## Co in P63/mmc, in uniaxial strain normal to (10-10), lateral lattice held
DFT (PBEsol) results
small-strain longitudinal modulus: 417 GPa

## PtAl$_{2}$ in Fm$\bar{3}$m, C1 structure, uniaxially strained normal to (110) with the lateral cell frozen
r2SCAN meta-GGA results
small-strain longitudinal modulus: 205 GPa